{"compound": "ω-Zr", "system": "(0001) surface, 14.5 Å slab", "method": "DFT (PBEsol)", "density of states within about 0.2 eV of the Fermi level [states/eV per atom]": 1.202}
{"compound": "PtNiSi2", "space_group": "P4mm", "system": "(110) surface, 9.2 Å slab", "method": "WC", "density of states within about 0.2 eV of the Fermi level [states/eV per atom]": 0.227}
{"compound": "WPtNi", "space_group": "Imm2", "system": "(100) surface, 4.1 Å slab", "method": "DFT (PBEsol)", "density of states within about 0.2 eV of the Fermi level [states/eV per atom]": 1.073}
{"compound": "NiO", "system": "slab model of the (001) surface, ~10 Å thick", "method": "BLYP", "remark": "doubtful", "density of states within about 0.2 eV of the Fermi level [states/eV per atom]": 1.114}
{"compound": "MnAu2Al", "space_group": "Fm-3m", "system": "(110) surface, 4.4 Å film", "method": "DFT (PBEsol)", "density of states within about 0.2 eV of the Fermi level [states/eV per atom]": 0.477, "spin polarisation near the Fermi level [%]": -15.58, "largest spin moment on one atom [μB]": 3.952}
{"compound": "AgAl", "space_group": "P-6m2", "system": "(11-20) surface, 7.3 Å slab", "method": "revPBE+D3(BJ)", "remark": "doubtful", "density of states within about 0.2 eV of the Fermi level [states/eV per atom]": 0.286}
{"compound": "HfZr2CN2", "space_group": "P-3m1", "system": "(10-10) surface, 8.4 Å film", "method": "DFT (PBE)", "density of states within about 0.2 eV of the Fermi level [states/eV per atom]": 0.337}
{"compound": "ordered Hf0.5Ti0.5Si2", "space_group": "P2/c", "system": "(001) surface, 8.4 Å slab", "method": "DFT (PBE)", "density of states within about 0.2 eV of the Fermi level [states/eV per atom]": 0.539}